With DFT (PBE), we obtain for trigonal AgInBr₂ [P3̄m1] (ε_biax = +4.5% in the (0001) plane) an energy relative to the unstrained cell of 9.464 meV/atom and a mean in-plane stress, positive in tension of 1.140 GPa.
Calculations on Ti3Ta3Al2C4 [P3m1] (+1% biaxial strain in the (10-10) plane, other dimensions held) with MACE-MPA-0 (machine-learned potential) yield an energy relative to the unstrained cell of 3.725 meV/atom and a mean in-plane stress, positive in tension of 4.521 GPa.
With DFT (PBE), we obtain for trigonal Cd₂SeTe [P3m1] (+2.25% (0001) biaxial strain, out-of-plane dimension fixed) an energy relative to the unstrained cell of 8.376 meV/atom and a mean in-plane stress, positive in tension of 1.850 GPa.
With PBE+D3(BJ), we obtain for orthorhombic BiTaTe₄ [Pmn2₁] (ε_biax = +0.8% in the (001) plane) an energy relative to the unstrained cell of 0.565 meV/atom and a mean in-plane stress, positive in tension of 0.419 GPa.
With DFT (PBEsol), we obtain for orthorhombic YAgSTe [Pmm2] (ε_biax = +2% in the (001) plane) an energy relative to the unstrained cell of 5.310 meV/atom and a mean in-plane stress, positive in tension of 1.843 GPa.
Calculations on orthorhombic W₂MoO₉ [Cmmm] (+2.25% shear deformation between [010] and [100]) with DFT (PBEsol) yield an energy relative to the unstrained cell of 3.404 meV/atom and a shear stress of 3.210 GPa.
With PET-MAD-S 1.6 (machine-learned potential), we obtain for B2 RuSi (ε_biax = +1.5% in the (110) plane) an energy relative to the unstrained cell of 7.041 meV/atom and a mean in-plane stress, positive in tension of 5.882 GPa.
Calculations on monoclinic Al₁₂As₉SbP₂ [Pm] (+2.4% (010) biaxial strain, out-of-plane dimension fixed) with CHGNet 0.3.0 (machine-learned potential) yield an energy relative to the unstrained cell of 10.10 meV/atom and a mean in-plane stress, positive in tension of 2.789 GPa.
Calculations on hexagonal YSeH [P6̄m2] (+2.4% strain applied along the [112̄0] axis) with r2SCAN+rVV10 yield an energy relative to the unstrained cell of 4.584 meV/atom and a uniaxial stress, positive in tension of 3.710 GPa.
With PET-OMat-S (machine-learned potential), we obtain for trigonal CoPt₃Cu₂ [P3m1] (ε_biax = -1.5% in the (112̄0) plane) an energy relative to the unstrained cell of 6.720 meV/atom and a mean in-plane stress, positive in tension of -5.250 GPa.
With GFN1-xTB (tight binding), we obtain for rock-salt TiN [Fm-3m] (+1.5% uniaxial strain along [001]) an energy relative to the unstrained cell of 1.880 meV/atom and a uniaxial stress, positive in tension of 3.820 GPa.
With DFT (PBE), we obtain for trigonal SrCeO₃ [P3m1] (ε_biax = +0.8% in the (0001) plane) an energy relative to the unstrained cell of 1.212 meV/atom and a mean in-plane stress, positive in tension of 1.725 GPa.
With DFT (LDA), we obtain for trigonal Zn₃S₂Te [P3m1] (ε_biax = -2% in the (0001) plane) an energy relative to the unstrained cell of 8.252 meV/atom and a mean in-plane stress, positive in tension of -3.026 GPa.
With r2SCAN+D3(BJ), we obtain for orthorhombic GaAlNP [Pmm2] (ε_biax = -2% in the (001) plane) an energy relative to the unstrained cell of 7.589 meV/atom and a mean in-plane stress, positive in tension of -4.102 GPa.
Calculations on monoclinic LaTa₃O₉ [C2/m] (+1% strain applied along the [010] axis) with DFT (PBEsol) yield an energy relative to the unstrained cell of 0.869 meV/atom and a uniaxial stress, positive in tension of 2.134 GPa.
With DFT (LDA), we obtain for HgZnS2 [R3m] (+1% biaxial strain in the (0001) plane) an energy relative to the unstrained cell of 1.512 meV/atom and a mean in-plane stress, positive in tension of 1.110 GPa.
Calculations on orthorhombic CoNi₃Ge₂Si₂ [Pmm2] (-1.2% strain applied along the [010] axis) with PET-OMat-S (machine-learned potential) (remark: doubtful) yield an energy relative to the unstrained cell of 0.121 meV/atom and a uniaxial stress, positive in tension of -0.249 GPa.
Calculations on an isolated sheet of GeSb₂Se₄ (+2.4% in-plane biaxial strain) with rev-vdW-DF2 yield an energy relative to the unstrained cell of 7.261 meV/atom and a mean in-plane stress, positive in tension of 2.476 N/m.
With MACE-MPA-0 (machine-learned potential), we obtain for In6AlP7 [I-4m2] (+4.5% biaxial strain in the (001) plane) an energy relative to the unstrained cell of 24.79 meV/atom and a mean in-plane stress, positive in tension of 3.330 GPa.
With PET-OMAD-S (machine-learned potential), we obtain for η2-AlCu [C2/m] (+2% biaxial strain in the (001) plane) an energy relative to the unstrained cell of 6.796 meV/atom and a mean in-plane stress, positive in tension of 3.896 GPa.
With PET-MAD-S 1.6+D3(BJ) (machine-learned potential), we obtain for hexagonal MoSSe [P6₃mc] (ε_biax = +0.75% in the (0001) plane) an energy relative to the unstrained cell of 1.479 meV/atom and a mean in-plane stress, positive in tension of 1.622 GPa.
With SevenNet-l3i5 (machine-learned potential), we obtain for alpha-Ta5Si3 [I4/mcm] (+1% biaxial strain in the (001) plane) an energy relative to the unstrained cell of 2.790 meV/atom and a mean in-plane stress, positive in tension of 2.757 GPa.
Calculations on monoclinic Sn₆C₅ [C2/m] (+2.25% shear deformation between [010] and [001]) with PET-OMat-S (machine-learned potential) yield an energy relative to the unstrained cell of 1.644 meV/atom and a shear stress of 1.463 GPa.
Calculations on HfNbCN [R3m] (+4.5% biaxial strain in the (0001) plane) with PET-MAD-S 1.6 (machine-learned potential) yield an energy relative to the unstrained cell of 59.78 meV/atom and a mean in-plane stress, positive in tension of 18.01 GPa.